DFT results

crystal, space group, system, functional, remark, ²⁷Al principal hyperfine constant A_ii (smallest in magnitude) [MHz], principal ²⁷Al hyperfine coupling of second-largest magnitude [MHz], aluminum-27 A-tensor principal value with the largest magnitude [MHz]
AlN (aluminum nitride), -, "Hf_Al–H_i, charge -1, spin 1/2, about C1 symmetry, nucleus: Al with 4 N at 1.87 to 1.92 Å, 2.97 Å from the atom with the most spin", HSE06, the isotropic part lacks core polarization, 3.09, 3.14, 26.9
alpha-alumina, #167, "C_Al–Cl_O, charge +1, spin 1/2, about C1 symmetry, nucleus: Al with 6 O at 1.83 to 1.97 Å, 2.71 Å from the atom with the most spin", HSE06, the isotropic part lacks core polarization, 35.4, 35.8, 43.1
rutile TiO2, P42/mnm, "Al on Ti's site next to Mg on Ti's site, charge 0, spin 1/2, about C1 symmetry, nucleus: Al with 6 O at 1.77 to 2.04 Å, part of the defect, 2.04 Å from the atom with the most spin", HSE06, "a lower, rearranged state exists; the isotropic part lacks core polarization", -6.45, -9.75, -9.94
HfSiO4 (hafnium silicate), #141, "Al_Si–La_Hf, charge -1, spin 1/2, about C1 symmetry, nucleus: Al with 4 O at 1.69 to 1.75 Å, part of the defect, 1.75 Å from the atom with the most spin", HSE06, the isotropic part lacks core polarization, -24.0, -27.1, -28.0